{"formula": "amorphous In-Zn-O with In:Zn = 5:1", "case": "O atom (bonded to 4 In; 3.42 Å from the defect) at an O vacancy (charge +2; the missing O was bonded to 4 In; nearest metals In at 1.8 Å, In at 2.4 Å, In at 2.9 Å, In at 3.0 Å and Zn at 3.2 Å)", "xc": "HSE06 on r2SCAN geometries", "remark": "such values missed their lab check; a learned potential made the glass", "NQCC C_Q for ¹⁷O [MHz]": 3.40}
{"formula": "amorphous In-Ga-O with In:Ga = 2:1", "case": "O atom (bonded to 3 In and 1 Ga; 3.61 Å from the defect) at interstitial H (charge +1; as a hydroxyl; nearest metals In at 2.5 Å, In at 2.6 Å, In at 2.8 Å, Ga at 2.8 Å and In at 3.1 Å)", "xc": "LAK on r2SCAN geometries", "remark": "such values missed their lab check; a learned potential made the glass; the sign means little, as η is near 1", "NQCC C_Q for ¹⁷O [MHz]": 2.32}
{"formula": "a-In–Ga–Zn–O with cation ratio In:Ga:Zn = 3:2:1", "case": "O atom (bonded to 3 In and 1 Ga; to 2 In and 1 Ga without the defect; 3.89 Å from the defect) at an O vacancy (charge +2; the missing O was bonded to 3 In and 1 Zn; nearest metals In at 2.3 Å, In at 2.3 Å, Zn at 2.5 Å, In at 2.5 Å and Ga at 3.4 Å)", "xc": "HSE06 on r2SCAN geometries", "remark": "such values missed their lab check; a learned potential made the glass; includes a lasting rearrangement of the glass", "NQCC C_Q for ¹⁷O [MHz]": 3.08}
{"formula": "a-In–Ga–Zn–O with cation ratio In:Ga:Zn = 2:1:2", "case": "O atom (bonded to 2 In and 2 Ga; 3.38 Å from the defect) at an O vacancy (charge 0; the missing O was bonded to 2 In and 1 Zn; nearest metals In at 1.9 Å, Zn at 2.3 Å, Zn at 2.6 Å, In at 2.7 Å and Zn at 3.2 Å)", "xc": "HSE06 on r2SCAN geometries", "remark": "such values missed their lab check; a learned potential made the glass; it may ionize in a larger cell", "NQCC C_Q for ¹⁷O [MHz]": 4.03}
{"formula": "amorphous In-Ga-O with In:Ga = 1:2", "case": "O atom (bonded to 1 In and 2 Ga; 3.81 Å from the defect) at interstitial H (charge +1; as a hydroxyl; nearest metals Ga at 2.4 Å, Ga at 2.5 Å, In at 2.6 Å, Ga at 2.9 Å and In at 3.3 Å)", "xc": "r²SCAN", "remark": "such values missed their lab check; a learned potential made the glass; includes a lasting rearrangement of the glass", "NQCC C_Q for ¹⁷O [MHz]": -5.99, "electric-field-gradient (EFG) asymmetry η": 0.41}
{"formula": "a-In–Ga–Zn–O with cation ratio In:Ga:Zn = 2:3:1", "case": "O atom (bonded to 2 Ga and 2 Zn; 2.85 Å from the defect) at interstitial H (charge -1; as a hydroxyl; nearest metals Zn at 2.4 Å, Ga at 2.6 Å, In at 2.7 Å, In at 2.8 Å and Ga at 3.0 Å)", "xc": "HSE06 on r2SCAN geometries", "remark": "such values missed their lab check; a learned potential made the glass; it may ionize in a larger cell; metals trap two of the electrons, and in HSE06 such forms are almost never as stable as charge +1", "NQCC C_Q for ¹⁷O [MHz]": -1.74}
{"formula": "amorphous In-Ga oxide (In:Ga = 1:1)", "case": "O atom (bonded to 2 In and 2 Ga; 2.54 Å from the defect) at an O vacancy with one H 4.3 Å away (charge -1; as H on metal; the missing O was bonded to 1 In and 2 Ga; the metals nearest to the vacant site are Ga at 1.6 Å, Ga at 1.7 Å, In at 1.8 Å, Ga at 2.7 Å and Ga at 4.2 Å)", "xc": "LAK on r2SCAN geometries", "remark": "such values missed their lab check; a learned potential made the glass; metals trap two of the electrons, and in HSE06 such forms are almost never as stable as charge +1; the sign means little, as η is near 1", "NQCC C_Q for ¹⁷O [MHz]": -2.55}
{"formula": "a-In–Ga–Zn–O with cation ratio In:Ga:Zn = 1:1:4", "case": "O atom (bonded to 2 Ga and 2 Zn; 3.65 Å from the defect) at an O vacancy with one H 3.0 Å away (charge -1; as H on metal; the missing O was bonded to 1 In and 2 Zn; the metals nearest to the vacant site are In at 1.5 Å, Zn at 1.7 Å, Zn at 2.6 Å, Ga at 3.1 Å and Zn at 3.1 Å)", "xc": "r²SCAN", "remark": "such values missed their lab check; a learned potential made the glass; metals trap two of the electrons, and in HSE06 such forms are almost never as stable as charge +1", "NQCC C_Q for ¹⁷O [MHz]": -3.51, "electric-field-gradient (EFG) asymmetry η": 0.81}
{"formula": "amorphous In-Ga-Zn oxide (In:Ga:Zn = 3:1:1)", "case": "O atom (bonded to 2 In and 1 Ga; 3.43 Å from the defect) at interstitial H (charge +1; as a hydroxyl; nearest metals Zn at 2.4 Å, In at 2.6 Å, In at 2.7 Å, In at 2.8 Å and In at 3.4 Å)", "xc": "LAK on r2SCAN geometries", "remark": "such values missed their lab check; a learned potential made the glass", "NQCC C_Q for ¹⁷O [MHz]": 4.76}
{"formula": "amorphous InGaZnO4 (a-InGaZnO4)", "case": "O atom (of a hydroxyl; neighbours Zn at 2.03 Å (which has 4 O), Zn at 2.07 Å (5 O), In at 2.35 Å (6 O); H at 0.970 Å; 0.97 Å from the defect) at interstitial H (charge +1; as a hydroxyl; nearest metals In at 2.5 Å, Zn at 2.5 Å, Zn at 2.5 Å, Ga at 2.8 Å and Zn at 3.1 Å)", "xc": "LAK on r2SCAN geometries", "remark": "such values missed their lab check; a learned potential made the glass", "NQCC C_Q for ¹⁷O [MHz]": -6.40, "electric-field-gradient (EFG) asymmetry η": 0.30}
{"formula": "amorphous In-Ga-Zn oxide (In:Ga:Zn = 1:4:1)", "case": "O atom (bonded to 1 In and 2 Ga; 3.70 Å from the defect) at an O vacancy (charge 0; the missing O was bonded to 3 Ga; nearest metals Ga at 1.5 Å, Ga at 1.7 Å, Ga at 2.5 Å, Ga at 3.3 Å and Ga at 3.5 Å)", "xc": "r²SCAN", "remark": "such values missed their lab check; a learned potential made the glass", "NQCC C_Q for ¹⁷O [MHz]": 4.84, "electric-field-gradient (EFG) asymmetry η": 0.62}
{"formula": "amorphous In-Ga-Zn oxide (In:Ga:Zn = 4:1:1)", "case": "O atom (bonded to 3 In and 1 Ga; 3.50 Å from the defect) at an O vacancy (charge +2; the missing O was bonded to 3 In and 2 Zn; nearest metals In at 2.3 Å, Zn at 2.5 Å, In at 2.5 Å, Zn at 2.5 Å and In at 2.6 Å)", "xc": "HSE06 on r2SCAN geometries", "remark": "such values missed their lab check; a learned potential made the glass; includes a lasting rearrangement of the glass", "NQCC C_Q for ¹⁷O [MHz]": -2.00}
{"formula": "amorphous In-Zn-O with In:Zn = 1:1", "case": "O atom (bonded to 3 In and 1 Zn; 3.01 Å from the defect) at an O vacancy holding two H (charge +2; as one H on metal and a hydroxyl; the missing O was bonded to 3 In; nearest metals In at 1.9 Å, In at 2.3 Å, In at 2.7 Å, Zn at 3.3 Å and Zn at 3.4 Å)", "xc": "HSE06 on r2SCAN geometries", "remark": "such values missed their lab check; a learned potential made the glass; includes a lasting rearrangement of the glass", "NQCC C_Q for ¹⁷O [MHz]": -3.04}
{"formula": "a-In–Ga–Zn–O with cation ratio In:Ga:Zn = 1:3:2", "case": "O atom (bonded to 1 In and 2 Ga; 2.96 Å from the defect) at interstitial H (charge -1; as H on metal; nearest metals In at 1.9 Å, Ga at 1.9 Å, Zn at 2.0 Å, Ga at 3.1 Å and Ga at 3.3 Å)", "xc": "LAK on r2SCAN geometries", "remark": "such values missed their lab check; a learned potential made the glass; usually not the lowest form at this charge", "NQCC C_Q for ¹⁷O [MHz]": -2.19}
{"formula": "amorphous In-Zn-O with In:Zn = 2:1", "case": "O atom (bonded to 2 In and 2 Zn; to 2 In and 1 Zn without the defect; 2.47 Å from the defect) at interstitial H (charge -1; as H on metal; nearest metals In at 1.9 Å, In at 2.0 Å, Zn at 2.5 Å, Zn at 2.8 Å and In at 3.0 Å)", "xc": "r²SCAN", "remark": "such values missed their lab check; a learned potential made the glass; usually not the lowest form at this charge", "NQCC C_Q for ¹⁷O [MHz]": 2.14, "electric-field-gradient (EFG) asymmetry η": 0.59}
{"formula": "amorphous In-Ga-Zn oxide (In:Ga:Zn = 2:1:1)", "case": "O atom (bonded to 2 In and 1 Ga; 3.51 Å from the defect) at an O vacancy holding two H (charge 0; as two H on metals; the missing O was bonded to 3 In; nearest metals In at 1.9 Å, In at 2.1 Å, In at 2.3 Å, In at 3.1 Å and Ga at 3.4 Å)", "xc": "LAK on r2SCAN geometries", "remark": "such values missed their lab check; a learned potential made the glass", "NQCC C_Q for ¹⁷O [MHz]": 5.17}
{"formula": "amorphous Ga-Zn-O with Ga:Zn = 1:2", "case": "O atom (bonded to 1 Ga and 3 Zn; 2.77 Å from the defect) at an O vacancy holding one H (charge -1; as H on metal; the missing O was bonded to 1 Ga and 2 Zn; nearest metals Zn at 1.5 Å, Ga at 1.6 Å, Zn at 1.9 Å, Ga at 3.2 Å and Zn at 3.2 Å)", "xc": "r²SCAN", "remark": "such values missed their lab check; a learned potential made the glass; metals trap two of the electrons, and in HSE06 such forms are almost never as stable as charge +1", "NQCC C_Q for ¹⁷O [MHz]": -3.66, "electric-field-gradient (EFG) asymmetry η": 0.45}
{"formula": "amorphous In-Zn oxide (In:Zn = 1:5)", "case": "O atom (of a hydroxyl; neighbours Zn at 1.98 Å (which has 3 O), Zn at 2.02 Å (4 O), Zn at 2.34 Å (6 O); H at 1.002 Å; 1.0 Å from the defect) at interstitial H (charge -1; as a hydroxyl; nearest metals Zn at 2.4 Å, Zn at 2.5 Å, Zn at 2.7 Å, Zn at 2.8 Å and Zn at 2.8 Å)", "xc": "HSE06 on r2SCAN geometries", "remark": "such values missed their lab check; a learned potential made the glass; it may ionize in a larger cell; metals trap two of the electrons, and in HSE06 such forms are almost never as stable as charge +1; the sign means little, as η is near 1", "NQCC C_Q for ¹⁷O [MHz]": 4.35, "electric-field-gradient (EFG) asymmetry η": 0.97}
{"formula": "amorphous Ga-Zn-O with Ga:Zn = 1:5", "case": "O atom (bonded to 1 Ga and 2 Zn; 3.57 Å from the defect) at interstitial H (charge -1; as H on metal; nearest metals Zn at 1.7 Å, Zn at 2.0 Å, Zn at 2.4 Å, Zn at 2.5 Å and Zn at 2.9 Å)", "xc": "r²SCAN", "remark": "such values missed their lab check; a learned potential made the glass; usually not the lowest form at this charge; the sign means little, as η is near 1", "NQCC C_Q for ¹⁷O [MHz]": 4.15, "electric-field-gradient (EFG) asymmetry η": 0.95}
{"formula": "amorphous Ga-Zn-O with Ga:Zn = 1:1", "case": "O atom (bonded to 1 Ga and 2 Zn; 2.60 Å from the defect) at interstitial H (charge -1; as a hydroxyl; nearest metals Zn at 2.2 Å, Zn at 2.5 Å, Ga at 2.7 Å, Ga at 2.8 Å and Ga at 3.0 Å)", "xc": "r²SCAN", "remark": "such values missed their lab check; a learned potential made the glass; metals trap two of the electrons", "NQCC C_Q for ¹⁷O [MHz]": 4.16, "electric-field-gradient (EFG) asymmetry η": 0.54}
{"formula": "a-In–Ga–Zn–O with cation ratio In:Ga:Zn = 2:1:3", "case": "O atom (bonded to 2 In and 2 Zn at 1.94 to 2.28 Å), defect-free, quenched sample 4", "xc": "r2SCAN with semicore states", "remark": "such values missed their lab check; a learned potential made the glass", "NQCC C_Q for ¹⁷O [MHz]": 2.30}
{"formula": "amorphous Ga-Zn-O with Ga:Zn = 5:1", "case": "O atom (bonded to 4 Ga; 2.93 Å from the defect) at an O vacancy holding two H (charge +2; as one H on metal and a hydroxyl; the missing O was bonded to 3 Ga; nearest metals Ga at 1.9 Å, Ga at 2.0 Å, Ga at 2.1 Å, Zn at 3.0 Å and Ga at 3.1 Å)", "xc": "LAK on r2SCAN geometries", "remark": "such values missed their lab check; a learned potential made the glass", "NQCC C_Q for ¹⁷O [MHz]": 2.99}
{"formula": "amorphous Ga2O3 (a-Ga2O3)", "case": "O atom (bonded to 3 Ga; 2.77 Å from the defect) at an O vacancy (charge 0; the missing O was bonded to 3 Ga; nearest metals Ga at 1.5 Å, Ga at 1.6 Å, Ga at 2.1 Å, Ga at 3.2 Å and Ga at 3.4 Å)", "xc": "r²SCAN", "remark": "such values missed their lab check; a learned potential made the glass", "NQCC C_Q for ¹⁷O [MHz]": 4.78, "electric-field-gradient (EFG) asymmetry η": 0.41}
{"formula": "a-In–Ga–Zn–O with cation ratio In:Ga:Zn = 5:1:3", "case": "O atom (bonded to 2 In and 2 Zn; to 3 In and 2 Zn without the defect; 3.25 Å from the defect) at interstitial H (charge +1; as a hydroxyl; nearest metals Ga at 2.3 Å, In at 2.5 Å, Ga at 2.8 Å, In at 2.9 Å and Zn at 3.0 Å)", "xc": "HSE06 on r2SCAN geometries", "remark": "such values missed their lab check; a learned potential made the glass; includes a lasting rearrangement of the glass; the sign means little, as η is near 1", "NQCC C_Q for ¹⁷O [MHz]": -1.87}
{"formula": "amorphous In-Zn-O with In:Zn = 1:2", "case": "O atom (bonded to 1 In and 3 Zn at 1.95 to 2.21 Å), defect-free, quenched sample 5", "xc": "LAK on r2SCAN geometries", "remark": "such values missed their lab check; a learned potential made the glass", "NQCC C_Q for ¹⁷O [MHz]": -1.69}
{"formula": "amorphous In-Ga oxide (In:Ga = 3:1)", "case": "O atom (bonded to 3 In and 1 Ga at 2.02 to 2.36 Å), defect-free, quenched sample 8", "xc": "r2SCAN with semicore states", "remark": "such values missed their lab check; a learned potential made the glass", "NQCC C_Q for ¹⁷O [MHz]": 2.01}
{"formula": "amorphous In2O3 (a-In2O3)", "case": "O atom (bonded to 4 In; 3.23 Å from the defect) at two interstitial H from a split H2 (charge 0; as one H on metal and a hydroxyl; the metals nearest to either H are In at 1.7 Å, In at 2.7 Å, In at 2.8 Å, In at 2.9 Å and In at 3.2 Å)", "xc": "HSE06 on r2SCAN geometries", "remark": "such values missed their lab check; a learned potential made the glass; includes a lasting rearrangement of the glass", "NQCC C_Q for ¹⁷O [MHz]": -2.64}
{"formula": "amorphous In-Ga-Zn oxide (In:Ga:Zn = 1:2:1)", "case": "O atom (bonded to 3 In and 1 Zn; 3.23 Å from the defect) at interstitial H (charge +1; as a hydroxyl; nearest metals Ga at 2.5 Å, In at 2.7 Å, In at 3.0 Å, Zn at 3.0 Å and Ga at 3.1 Å)", "xc": "LAK on r2SCAN geometries", "remark": "such values missed their lab check; a learned potential made the glass; the sign means little, as η is near 1", "NQCC C_Q for ¹⁷O [MHz]": -1.51}
{"formula": "a-In–Ga–Zn–O with cation ratio In:Ga:Zn = 4:2:3", "case": "O atom (bonded to 1 In, 1 Ga and 1 Zn; 2.35 Å from the defect) at interstitial H (charge -1; as a hydroxyl; nearest metals Zn at 2.4 Å, In at 2.7 Å, In at 2.8 Å, In at 2.8 Å and Ga at 3.4 Å)", "xc": "HSE06 on r2SCAN geometries", "remark": "such values missed their lab check; a learned potential made the glass; it may ionize in a larger cell; metals trap two of the electrons, and in HSE06 such forms are almost never as stable as charge +1; includes a lasting rearrangement of the glass", "NQCC C_Q for ¹⁷O [MHz]": 4.61}
{"formula": "a-In–Ga–Zn–O with cation ratio In:Ga:Zn = 1:3:6", "case": "O atom (bonded to 1 Ga and 2 Zn; 3.86 Å from the defect) at interstitial H (charge +1; as a hydroxyl; nearest metals Zn at 2.4 Å, Zn at 2.4 Å, Zn at 2.5 Å, Ga at 2.6 Å and Zn at 2.6 Å)", "xc": "LAK on r2SCAN geometries", "remark": "such values missed their lab check; a learned potential made the glass", "NQCC C_Q for ¹⁷O [MHz]": 3.10}
{"formula": "amorphous In-Zn-O with In:Zn = 1:3", "case": "O atom (bonded to 1 In and 3 Zn; 3.86 Å from the defect) at an O vacancy holding one H (charge +1; as H on metal; the missing O was bonded to 3 In and 1 Zn; nearest metals In at 2.0 Å, In at 2.3 Å, Zn at 2.6 Å, In at 2.7 Å and In at 3.6 Å)", "xc": "HSE06 on r2SCAN geometries", "remark": "such values missed their lab check; a learned potential made the glass", "NQCC C_Q for ¹⁷O [MHz]": 2.48}
{"formula": "amorphous In-Ga-O with In:Ga = 1:5", "case": "O atom (bonded to 3 Ga; 3.02 Å from the defect) at an O vacancy (charge 0; the missing O was bonded to 3 Ga; nearest metals Ga at 1.5 Å, Ga at 1.6 Å, Ga at 2.1 Å, Ga at 3.3 Å and Ga at 3.4 Å)", "xc": "HSE06 on r2SCAN geometries", "remark": "such values missed their lab check; a learned potential made the glass", "NQCC C_Q for ¹⁷O [MHz]": 6.79}